Simulation summary

DFT (PBEsol) predicts that MgHfPtZn [F-43m] (+1.5% biaxial strain parallel to (001)) has a volume of 16.8 Å³/atom.
hybrid DFT (HSE06) gives CuAlSTe [Cc] a computed band gap of 2.49 eV.
BLYP predicts that Pt2IrSi3 [P4/mmm] (remark: doubtful: it includes the strain energy of another functional's geometry) has an energy of formation of 0.06 eV/atom.
hybrid DFT (HSE06) gives Sr3SnO4 [Amm2] a density of 5.418 g/cm³, a mean distance to the nearest neighbour of 2.344 Å, a lattice constant a of 5.005 Å, a lattice constant b of 7.508 Å, a lattice constant c of 7.269 Å and a mean distance from the Sn site to its 6 nearest neighbours of 2.576 Å.